DFT results

- wurtzite AlN [P63mc], Hf on Al's site next to Li on Al's site, charge +1, spin 1, about Cs symmetry, nucleus: N with 2 Al at 1.85 Å, 1 Li at 1.98 Å and 1 Hf at 1.99 Å, 3.22 Å from the atom with the most spin: HSE06 isotropic ¹⁴N hyperfine coupling a 3.05 MHz, axial ¹⁴N hyperfine coupling b (A∥ = a + 2b) 1.27 MHz, quadrupole coupling eQVzz/h of ¹⁴N -1.09 MHz, field-gradient asymmetry η 0.06, net spin on the atom (in its Voronoi cell) 0.061 electrons, net s spin on the atom (in its PAW sphere) 0.003 electrons
- wurtzite gallium nitride, In-Cd pair (In_Ga–Cd_Ga), charge +1, spin 1, about C1 symmetry, nucleus: N with 3 Ga at 1.93 to 1.95 Å and 1 Cd at 2.20 Å, 3.54 Å from the atom with the most spin: PBEsol on HSE06 geometries isotropic ¹⁴N hyperfine coupling a 2.71 MHz, axial ¹⁴N hyperfine coupling b (A∥ = a + 2b) 3.89 MHz, quadrupole coupling eQVzz/h of ¹⁴N 0.53 MHz, net spin on the atom (in its Voronoi cell) 0.202 electrons
- cubic boron nitride, Ni dopant on a B site, charge -1, spin 1, about Cs symmetry, nucleus: N with 3 B at 1.49 to 1.51 Å and 1 Ni at 1.81 Å, 1.81 Å from the atom with the most spin: PBEsol on HSE06 geometries isotropic ¹⁴N hyperfine coupling a 3.26 MHz, axial ¹⁴N hyperfine coupling b (A∥ = a + 2b) 3.72 MHz, quadrupole coupling eQVzz/h of ¹⁴N -1.27 MHz, net spin on the atom (in its Voronoi cell) 0.131 electrons